## XeF2 adsorbed on amorphous Si3N4 (NH2: 4.3 nm⁻², NH: 4.3 nm⁻²), coverage 0.86 per nm², reacted: split into Xe (unbound) and 2 × F (on Si), 2 Xe-F bonds opened
ωB97M-V//r2SCAN+rVV10 results
remark: not checked against measurements; one small patch, and a learned potential made the glass; the surface is metastable, as it has a lower form; other products may be lower
reactive adsorption energy from the gas (negative if exothermic): -5.52 eV

## amorphous InGaZnO4 of low density (4.75 g/cm³), O atom (bonded to 1 In, 2 Ga and 1 Zn; to 1 In and 2 Ga without the defect; 3.90 Å from the defect) at an O vacancy (charge +2; the missing O was bonded to 2 In and 1 Zn; nearest metals In at 2.2 Å, Zn at 2.3 Å, In at 2.4 Å, Ga at 3.2 Å and In at 3.5 Å)
r²SCAN results
remark: not checked against measurements; a learned potential made the glass; includes a lasting rearrangement of the glass; without the cell's charged background, about 0.2 eV higher per unit of positive charge; with the core hole its sign may differ
initial-state contribution to the O 1s binding energy shift from the average over O atoms in the defect-free film: 0.33 eV
initial-state ΔBE(O 1s) vs. the same atom without the defect: 0.57 eV

## reaction Ir(cyclo[CCH2CH2CHCHCH2CH2CH])* → Ir* + cyclo[CCH2CH2CHCHCH2CH2CH]* on Ir(111) precovered with 3.9 C per nm², slab cell with a surface area of 1.03 nm²
harmonic transition-state theory on optB88-vdW//rev-vdW-DF2 results
remark: the same calculation in rev-vdW-DF2 missed its lab check on clean surfaces' barriers; the layer rearranges into a higher form than its reference, and a lower one may exist; the search may have missed a lower arrangement of the layer; a lower path may have been missed; DFT didn't follow the whole path
log10 of the forward rate constant in s⁻¹ at 200 °C: -10.5
log10 of the forward rate constant in s⁻¹ at 300 °C: -6.5
log10 of the forward rate constant in s⁻¹ at 400 °C: -3.6
base-10 logarithm of the per-site reverse rate constant in s⁻¹ at 300 °C and unit coverages: 7.8

## amorphous In-Ga-Zn-O (In:Ga:Zn = 2:1:1), O atom (bonded to 2 In, 1 Ga and 1 Zn; 3.86 Å from the defect) at an O vacancy holding two H (charge 0; as two H on metals; the missing O was bonded to 1 In, 1 Ga and 2 Zn; nearest metals In at 1.9 Å, Ga at 2.0 Å, Zn at 2.1 Å, Zn at 2.2 Å and Zn at 3.6 Å)
LAK on r2SCAN geometries results
remark: such values missed their lab check; a learned potential made the glass; the sign means little, as η is near 1
C_Q(¹⁷O): 3.95 MHz

## initially bare CoSi2(111), ending in a Si-Co-Si trilayer, after adsorbing 0.9 F per nm², 1.10 nm² cell
r2SCAN+rVV10 results
work function (WF): 5.46 eV
change in work function from the unmodified surface: 0.13 eV

## hydroxylated (101) surface of α-cristobalite SiO2, 4.9 OH nm⁻², all single silanols, reaction O-SiMe2(NMe2)* + N2O → O-SiMe(NMe2)(OMe)* + N2 (oxidant's insertion; following O-H* + SiMe2(NMe2)2 → O-SiMe2(NMe2)* + HNMe2; the grafted Si is bonded to one O of the surface), in-plane supercell area 1.63 nm²
transition-state theory on rev-vdW-DF2//r2SCAN+rVV10 results
remark: not checked against measurements
log10 of the gas-surface reaction rate in s⁻¹ per free site at a reactant gas pressure of 1 Torr and 100 °C: -27.8
log10 of the gas-surface reaction rate in s⁻¹ per free site at a reactant gas pressure of 1 Torr and 200 °C: -21.3
log10 of the gas-surface reaction rate in s⁻¹ per free site at a reactant gas pressure of 1 Torr and 300 °C: -17.1
log10 of the gas-surface reaction rate in s⁻¹ per free site at a reactant gas pressure of 1 Torr and 400 °C: -14.1
log₁₀ of the first-order rate constant for reaction from the adsorbed state, in s⁻¹, at 100 °C: -20.9
log₁₀ of the first-order rate constant for reaction from the adsorbed state, in s⁻¹, at 200 °C: -13.9

## gaseous Rh(NH3), name: amminerhodium
B2GP-PLYP-D3(BJ)//ωB97X-D3(BJ) results
remark: not checked against measurements
VIE: 6.03 eV
AIE: 6.05 eV

## amorphous In-Ga-Zn oxide (In:Ga:Zn = 3:1:1), Zn atom (bonded to 4 O; 3.67 Å from the defect) at an O vacancy holding one H (charge -1; as H on metal; the missing O was bonded to 2 In and 1 Zn; nearest metals In at 1.6 Å, In at 2.1 Å, In at 2.2 Å, Zn at 2.6 Å and Zn at 3.1 Å)
HSE06 on r2SCAN geometries results
remark: such values missed their lab check; a learned potential made the glass; it may ionize in a larger cell; metals trap two of the electrons, and in HSE06 such forms are almost never as stable as charge +1
C_Q (e²qQ/h) of ⁶⁷Zn: 20.0 MHz

## tetragonal (P42/nmc) ZrO2, clamped to the polar phase's (111) plane at 0% biaxial strain, in its own lowest orientation
r2SCAN+rVV10 results
remark: not checked against measurements
short lattice constant of the pseudocubic cell: 5.080 angstrom
middle pseudocubic lattice parameter: 5.082 angstrom
longest pseudocubic lattice parameter: 5.214 angstrom

## Fe(C4H6)(CO)2⁻ formation through loss of neutral CO in DEA to gaseous Fe(C4H6)(CO)3, ligand: butadiene
ωB97M-V//ωB97X-D3(BJ) results
remark: not checked against measurements; the double hybrid and the other functionals disagree
thermodynamic energy threshold E_thr at 0 K: 0.06 eV

## single Mo atom on free-standing graphene with a six-atom vacancy (one ring removed) whose 6 edge atoms are each terminated by one F
r2SCAN+rVV10 results
remark: this method missed its lab check; the highest hop lies on one face, not in the crossing
penetration transition-state energy vs. free atom: 0.32 eV
formation energy of the pass-through transition state, referenced to bulk Mo: 6.31 eV
energy difference between the penetration transition state and an adatom on the pristine sheet, positive if the transition state is higher: 0.61 eV

## substitutional Pt on one Si site 1.9 Å below the Si-terminated TaSi2(10-12) surface
r2SCAN+rVV10 on rescaled rev-vdW-DF2 geometries results
remark: the same calculation in rev-vdW-DF2 missed its lab check on pure metals
substitution energy E_sub (Pt on the Si site, elemental solid reference states): 0.69 eV
segregation energy E_seg with respect to the same type of site at a depth of 4.2 Å (negative if this site is favoured): -0.34 eV

## bare (110) face of molybdenum, reaction ZnEt2 → C4H9Zn* + H* (by C-H scission; ZnEt2 = diethylzinc) at a full inhibitor layer of (dimethylamino)trimethylsilane (bound by SiMe3(NMe2) → SiC5H14N* + ½ H2; 2.0 per nm²), A = 1.54 nm², P = 10 Pa
transition-state theory on optB88-vdW//r2SCAN+rVV10 results
remark: not checked against measurements; an unconfirmed saddle; other bonds change too; the inhibitors move aside, over an unknown barrier; with estimated vibrations
log kb (base 10, backward reaction, s⁻¹) at 250 °C: -5.1

## gaseous AlI2, name: aluminium diiodide
ωB97M-V without VV10//ωB97X-D3(BJ) results
dipole moment: 1.27 D

## aqueous cleavage of the Si-Si bond of Si(OSiH3)(SiH3)(OH)-SiH3 (a cluster model of silicon with oxygen) by OH⁻, microsolvated by 3 extra waters, 1 mol/L etchant, associative route
r2SCAN-D4/SMD//B3LYP-D4 results
remark: this method missed its lab check
relative Gibbs energy of the pre-reactive complex (25 °C, separated reactants as zero): -23.3 kJ mol⁻¹
activation free energy ΔG‡ from the isolated reactants to TS1 at 25 °C (H transfer with formation of the Si-O bond): 22.8 kJ mol⁻¹
ΔG of the first intermediate (adduct) vs. separated reactants at 25 °C: 4.4 kJ mol⁻¹
ΔG(TS2, Si–Si cleavage) vs. separated reactants at 25 °C: 6.9 kJ mol⁻¹
Gibbs energy of the 2nd intermediate with respect to the infinitely separated reactants at 25 °C (bond ruptured, new group attached to the centre): -22.9 kJ mol⁻¹
Gibbs free energy of TS3 (H transfer) relative to the separated reactants at 25 °C: -27.0 kJ mol⁻¹

## tetragonal (P42/nmc) HfO2 with uncompensated vacancies on 3.12% of the O sites, clamped to the polar phase's (111) plane at +2% biaxial strain, in its own lowest orientation, Hf32O62 cell
r2SCAN+rVV10 results
remark: the tetragonal cell is distorted, and is tetragonal only on average
effective CN of Hf: 6.2
average bond distance of Hf to its bonded neighbors: 2.127 angstrom
effective CN of O: 3.3
average bond distance of O to its bonded neighbors: 2.129 angstrom

## solid C2H4Cl6Ge2 (SMILES [Cl][Ge]([Cl])([Cl])[CH2][CH2][Ge]([Cl])([Cl])[Cl]), hypothetical molecular crystal, P21/c, primitive cell containing 2 f.u., structure prototype: the Si analog
PBE0-D4//rev-vdW-DF2 results
remark: the same calculation in rev-vdW-DF2 missed its lab check on differences between like compounds; melting and decomposition are ignored
log10 of the vapor pressure in Pa at 0 °C: -1.0
log10 of the vapor pressure in Pa at 25 °C: 0.4
log10 of the vapor pressure in Pa at 50 °C: 1.6
log10 of the vapor pressure in Pa at 100 °C: 3.5
sublimation temperature at 1 Torr vapor pressure: 336 K

## reaction 3 Rh(CH2CHCH2)(CO)2(g) + 4 SiH3CH3(g) → Rh3Si4(s) + 13/3 CH3CHCH2(g) + 6 CO(g) + 13/2 H2(g)
RPBE//rev-vdW-DF2 results
remark: this method missed its lab check, putting depositions too far uphill
electronic contribution to the reaction energy: 0.20 eV
reaction free energy at 200 °C with each gas at 1 bar: -6.06 eV
reaction free energy at 300 °C with each gas at 1 bar: -7.24 eV
reaction free energy at 400 °C with each gas at 1 bar: -8.42 eV

## isolated Mo⁰–I⁰ atom pair, lowest-lying state found, central collision (b = 0), energy in the centre-of-mass frame
scalar-relativistic PBE0 results
remark: not checked against measurements
closest-approach distance at 1 eV: 2.046 angstrom
closest-approach distance at 3 eV: 1.959 angstrom
closest-approach distance at 10 eV: 1.780 angstrom
closest-approach distance at 30 eV: 1.547 angstrom
closest-approach distance at 100 eV: 1.248 angstrom
closest-approach distance at 300 eV: 0.971 angstrom

## Ru(0001)-(2×2) with 0.25 ML of O in hcp sites, surface Ru atom (bonded to O and 9 Ru, and to C of the adsorbate; 1.1 Å below the adsorbate-free surface's top heavy atom) beside intact adsorbed butanal, adsorbed at a surface density of 0.99 × 10¹⁴ per cm²
RPBE ΔSCF on r2SCAN+rVV10 geometries results
remark: its lab check passed, but had no case like this
Ru 3d5/2 XPS peak position on a Fermi-referenced binding-energy scale calibrated with one measured line: 279.99 eV
Ru 3d5/2 BE shift from the substrate signal: 0.00 eV

## Pt on Se's site in free-standing monolayer 2H-WSe2
r2SCAN+rVV10 results
remark: a lower bound, as the guest's own compounds aren't counted; not checked against measurements
energy of formation when neutral, tungsten-rich, taking platinum from its fcc crystal: 2.11 eV
energy of formation when neutral, selenium-rich, taking platinum from its fcc crystal: 2.92 eV

## F interstitial in amorphous In-Ga-Zn-O (In:Ga:Zn = 2:2:1), fluoride when the charge is -1, F bridging Zn, In and In at 2.01, 2.24 and 2.27 Å respectively, Fermi level at the CB minimum, chemical potential set by ½F2
HSE06 (relaxed in HSE06) results
remark: a learned potential made the glass; not checked against measurements; one site in one model
ΔEf (charge -1): -3.81 eV

## decomposition of surface-bound CCHCHC to 2 surface-bound CHC fragments on the Ni(111) facet
rev-vdW-DF2 results
remark: this method missed its lab check
reaction barrier measured from the adsorbed reactant: 1.38 eV

## alpha-gallium(III) nitride, Ge–P complex (GeGa–PN), charge +1, atom: Ge with 3 N at 1.88 Å and 1 P at 2.18 Å, part of the defect
PBEsol ΔSCF on r2SCAN geometries results
remark: such values missed their lab check
Ge 2p XPS chemical shift vs. Ge on the Ga site (q = +1): -0.30 eV